Computed values

Formula  Symmetry  System  experiment  Method  Remark  Result
cubic In$_2$Ge$_2$O$_7$  -  -  In2Ge2O7 (C2/m): band gap = 4.43 eV  r2SCAN  -  calculated band-gap energy 2.07 eV
LaAu2Sn2  P4/nmm  -  -  r2SCAN  -  Au–Sn nearest-neighbor distance 2.64 Å; La–Sn nearest-neighbor distance 3.51 Å
C$_{16}$H$_{10}$N$_4$O$_8$Zn$_2$  P2$_1$/c  (10$\bar{1}$) face, top layer 2 O (out of H$_2$O$_4$), then half a plane of C, H$_2$O$_2$ (out of H$_2$O$_4$) and CN, from the bulk band edges  -  r2SCAN+rVV10  -  CBM depth below vacuum 3.98 eV
Ti$_2$VC$_2$  C2/m  (101) face, top layer Ti$_2$VC$_2$, then Ti$_2$VC$_2$  -  r2SCAN  -  surface formation energy 2.27 J m-2
Mg2ZnTe3  Cc  Te on Zn's site, in the growth that favours it most  -  r2SCAN+rVV10 with HSE06 band edges  -  defect formation energy with E$_F$ halfway between the VBM and CBM 1.79 eV
CrN  Immm  (011) face, top layer half a plane of N, then Cr, from the bulk band edges  -  r2SCAN  -  IP 6.00 eV
SrCuAs  P63/mmc  (0001) surface, ending in half a plane of Sr over CuAs  -  r2SCAN  The ionisation energy lies outside the usual range, so it may be wrong  outward displacement of the outermost Sr atoms relative to the slab centre -0.34 Å
La$_3$GaO$_6$  Cmc2$_1$  V$_\text{O}$ center, site 8b at 0.16 0.01 0.27  -  HSE06  further charges may be stable  transition level ε(2+/+) measured from the VBM 3.60 eV; transition level ε(2+/+) measured down from the CBM 1.88 eV; transition level ε(+/0) measured from the VBM 4.65 eV; transition level ε(+/0) measured down from the CBM 0.83 eV